formula; symmetry; case; functional; remark; computed band-gap energy [eV]
Pd2 Te3; P-3m1; -; HISS; -; 0.0
Ga2Al3O8; C2/m; (100) surface, 13.5 Å film; HISS; -; 0.0
Ge5 S2 Se1 Te2(010) surface; Cm; 4.0 Å film; HISS; -; 1.6
Al8 Cu2 Ni2 Ru1 W3; Fmmm; -; DFT-PBEsol; -; 0.0
Be1 Cl3 Tl1; C2/m; -; DFT-HSE06; -; 5.2
N2 Sc1 Ta1(11-20) surface; P6_3/mmc; 4.6 Å film; DFT-r2SCAN; -; 0.0
Ba1 Ga3 Mg1; -; slab cut parallel to the (100) plane, about 14 Å thick; DFT-PBEsol; -; 0.0
LaY4Al2; -; (11-20) film, about 8 Å thick (on the ordered crystal's own axes), with In for the outermost Al; HSE12; -; 0.0
Co3 Pd1; I4/mmm; -; DFT-HSE06; -; 0.0
As1 B4 P2 Sb1; R3m; -; DFT-HSE06; -; 0.9
Ba1 O14 Sr5 Ti4; Cmmm; -; evGW0@PBEsol; -; 4.3
SrZn2Al5; Immm; (010) surface, 18.3 Å film; DFT-HSE06; -; 0.0
C3 Ge1 Si4; Pmc2_1; -; HSE12; -; 1.6
Fe1 Ga3 Sc4(110) surface; P4/mmm; 6.8 Å film; r²SCAN+rVV10; -; 0.0
Ag8 Al1 Ga5; Pm; -; DFT-HSE06; -; 0.0
Ge1 Si1 V1; P3_112; -; v2-sregTM; -; 0.0
Al1 B6 Hf2; P6/mmm; -; DFT-PBEsol; -; 0.0
Sb1 Y2(100) surface; P4/nmm; 6.6 Å film; HISS+SOC; -; 0.0
As1 In4 P3; -; slab cut parallel to the (11-20) plane, about 10 Å thick ({110} on the underlying cubic axes), with N for the outermost As; PBEsol+D3(BJ); -; 0.8
As1 In2 P1; Pmc2_1; -; DFT-HSE06; -; 1.0
μ-phase Ta7Fe6(10-11) surface; -; 4.2 Å film; PBEsol+DMFT; -; 0.0
Co5 Nb1 Sc4(101) surface; P4/mmm; 12.1 Å film; HISS; -; 0.0
Au1 V8(100) surface; I4/mmm; 17.7 Å film; DFT-r2SCAN; -; 0.0
NbMo2Al8; -; (100) film, about 14 Å thick (on the ordered crystal's own axes), with Co for the outermost Al; DFT-r2SCAN; doubtful: the cell isn't fully relaxed; 0.0